Calculated properties

gaseous SiF3(hfac) (name: trifluoro(hexafluoroacetylacetonato)silane) was studied in ωB97X-D3(BJ), where its smallest F–Si–O bond angle equals 75 °, its widest F–Si–O angle equals 179 ° and its oxygen–silicon–oxygen angle equals 81 °.